Calculated properties

α-cristobalite SiO2(101) with 4.9 single silanols per nm², band of the Si-O stretch of OH bonded to Hf and Si (one mode per cell) at the reacting site after the step O-SiMe3* + HfCl4 → O-HfCl3* + SiMe3Cl (earlier: SiMe3(NMe2) binds at O-H and loses NMe2 as HNMe2), 1.6 nm² cell
functional: PBEsol
remark: the product may have lower forms
average length of the bonds undergoing the stretching vibration: 1.685 Å

β-Si3N4(0001) covered with NH2 (6.0 nm⁻²) and NH (6.0 nm⁻²), band of the C-C stretch of CH3 bonded to C (mixed with the rock of CH3 bonded to C; bend of CH bonded to two C and Ru; one mode per cell) at the reacting site after the step N-H* + Ru(EtCp)(dmpd) → N-Ru(EtCp)* + Hdmpd (dmpd = 2,4-dimethylpentadienyl), 1.5 nm² cell
functional: rev-vdW-DF2
remark: the product may have lower forms
average length of the bonds undergoing the stretching vibration: 1.529 Å